First-principles data

initially bare Si0.5Ge0.5(100), with buckled dimers (p(2×2)), after adsorbing 8.2 Br per nm², removal of one surface atom as GeBr(g), cell area 1.23 nm²
functional: r2SCAN+rVV10
remark: not checked against measurements; a rebuilt layer, which a real surface needn't reach; an upper bound; one random arrangement of the alloy
removal energy (at the easiest site found, with any ligands taken from the surface): 3.54 eV

LuAgSn (space group P-62m), r2SCAN structure
functional: PBEsol + Boltzmann transport with a constant relaxation time
remark: the same calculation in r2SCAN missed its lab check on Hall coefficients for a constant mean free path; so anisotropic that a polycrystal's value can lie far from the mean
ordinary weak-field Hall coefficient at 295 K (negative if electron-like) (field along a): -13.6 ×10⁻¹⁰ m³/C
ordinary weak-field Hall coefficient at 295 K (negative if electron-like) (field along c): 80.7 ×10⁻¹⁰ m³/C
ordinary weak-field Hall coefficient at 295 K (negative if electron-like) (averaged over directions): 17.8 ×10⁻¹⁰ m³/C